| crystal | space group | system | method | remark | surface energy per unit area [J m⁻²] |
|---|---|---|---|---|---|
| monoclinic VMoAs₄(010) surface | Cm, No. 8 | 8.2 Å thick | BEEF-vdW | doubtful: it includes the strain energy of another functional's geometry | 1.4 |
| CdHg4Te5 | I-4m2 | (100) surface, 4.6 Å film | r²SCAN | - | 0.1 |
| LaRhGe | I41md | (110) surface, 6.1 Å film | r²SCAN | - | 1.0 |
| monoclinic Bi₂O₂Se(001) surface | C2/c, No. 15 | 8.6 Å thick | HSE | - | 0.3 |
| hexagonal Ta₄C₂SbAs(112̄0) surface | P6̄m2, No. 187 | 5.0 Å thick | r²SCAN | - | 2.1 |
| monoclinic Ba₃Au₄Cu₂(010) surface | C2/m, No. 12 | 4.6 Å thick | HSE | doubtful: it includes the strain energy of another functional's geometry | 0.7 |
| triclinic Au₄InSi(100) surface | P1̄, No. 2 | 8.9 Å thick | SG4 | doubtful: it includes the strain energy of another functional's geometry | 0.8 |
| tetragonal Ca₅ZnIn₄(110) surface | P4/mmm, No. 123 | 10.7 Å thick | PET-OMat-S (machine-learned potential) | doubtful: the cells may differ in a second way, such as a distortion that only some of them made, so their differences needn't come from the stated change | 0.5 |
| cubic IrRhZnAl(110) surface | F4̄3m, No. 216 | 4.2 Å thick | r²SCAN | - | 2.3 |
| Ca3RhIn3Ge2 | P-62m | (10-10) surface, 12.7 Å film | MACE-MPA-0 (machine-learned potential) | - | 0.8 |
| tetragonal YSc₂Al(110) surface | P4mm, No. 99 | 4.7 Å thick | HSE | doubtful: it includes the strain energy of another functional's geometry | 1.1 |
| Ag4Cu3 | C2/m | (110) surface, 10.9 Å film | MACE-MPA-0 (machine-learned potential) | - | 1.0 |
| trigonal Ca₆Sn₂O(101̄0) surface | P3̄m1, No. 164 | 11.9 Å thick | r²SCAN | - | 0.8 |
| rhombohedral Zr₃C₂(112̄0) surface | R3̄m, No. 166 | 5.0 Å thick | SevenNet-l3i5 (machine-learned potential) | - | 2.2 |
| orthorhombic Zr₂CrN₃(001) surface | Immm, No. 71 | 9.3 Å thick | MACE-MPA-0 (machine-learned potential) | - | 2.2 |
| MgCd2Se3 | C2/m | (110) surface, 11.2 Å film | DFT-LDA | doubtful: it includes the strain energy of another functional's geometry | 0.5 |
| orthorhombic ScNiSi₃(100) surface | Cmmm, No. 65 | 7.6 Å thick | r²SCAN+rVV10 | - | 1.8 |
| rhombohedral AuInSn₂(112̄0) surface | R3m, No. 160 | 6.5 Å thick | PET-OMAD-S (machine-learned potential) | - | 0.5 |
| orthorhombic MoIr₂(001) surface | Cmcm, No. 63 | 10.9 Å thick | PET-OMat-S (machine-learned potential) | - | 2.5 |
| orthorhombic CuInS₂(100) surface | Pnma, No. 62 | 19.2 Å thick | PET-OMAD-S (machine-learned potential) | - | 0.4 |
| hexagonal SnAs(101̄0) surface | P6₃/mmc, No. 194 | 6.9 Å thick | PET-OMAD-S (machine-learned potential) | - | 0.5 |
| rhombohedral PbSnSe₂(112̄0) surface | R3̄m, No. 166 | 4.3 Å thick | r²SCAN | - | 0.2 |
| LaRhNiSnAs | P4/nmm | (100) surface, 8.6 Å film | HSE | doubtful: it includes the strain energy of another functional's geometry | 1.1 |
| trigonal BaCaZn₂Ge₂(112̄0) surface | P3̄m1, No. 164 | 8.7 Å thick | r²SCAN | doubtful: it includes the strain energy of another functional's geometry | 0.8 |